RhNaRb$_{2}$Cl$_{6}$ (P-3m1, No. 164), (10-10) slab, 12.0 Å thick film; mBEEF; ionisation energy: 5.94 eV